## CsCP [R3m, No. 160]
PBEsol results
mean electronic dielectric constant ε∞: 2.770
orientationally averaged refractive index in the long-wavelength limit: 1.664
ne − no: 0.222

## BaLaS2 [C2/m, No. 12]
r²SCAN results
DOS near EF (about ±0.4 eV): 0.422 states/eV per atom
highest Γ-point phonon frequency of the simulation cell: 243.7 1/cm

## CdZn3W4O16 [P2], +2% biaxial strain in the (100) plane
HSE06 results
calculated minimum direct band gap: 4.527 eV

## Ti2CSb [P63/mmc, No. 194]
CHGNet 0.3.0 (machine-learned potential) results
softest optical mode frequency at q = 0 (negative if unstable): 46.96 1/cm

## ScInO3 [Pna21]
PBEsol results
static dielectric constant: 19

## K2TiBr4Cl2 [I4/mmm, No. 139]
r²SCAN results
remark: without LO-TO splitting
maximum zone-center phonon frequency (no LO-TO splitting): 355 1/cm

## MnV3P2 [I4mm, No. 107]
r²SCAN results
remark: without LO-TO splitting
maximum zone-center phonon frequency (no LO-TO splitting): 423 1/cm

## SrPb2O2I2 [C2/m, No. 12]
LDA results
electron effective mass m*: 0.45 mₑ

## Cd2InPN4 [Pmn21, No. 31], cell parameters taken from Mg2InPN4
r²SCAN results
remark: doubtful
static dielectric constant: 9

## ZrSe [P4/nmm, No. 129], cell parameters taken from ZrS
PBEsol results
softest optical mode frequency at q = 0 (negative if unstable): -53.78 1/cm

## SbF3 [Ama2]
PBEsol+D3(BJ) results
remark: without LO-TO splitting
maximum zone-center phonon frequency (no LO-TO splitting): 548 1/cm

## B3 AlP
WC results
calculated minimum direct band gap: 3.061 eV
experiment: smallest direct gap = 3.62 eV (zincblende, 298 K)